Simulation summary

SiH3Cl on an a-SiO2 surface with an OH density of 4.1 nm⁻², intact molecule, surface coverage 0.69 nm^-2 by ωB97M-V//r²SCAN+rVV10 (remark: the same calculation in r2SCAN+rVV10 missed its lab check; one small patch, and a learned potential made the glass; the surface is metastable, as it has a lower form) -> adsorbate binding energy E_b (more negative = stronger binding) -0.60 eV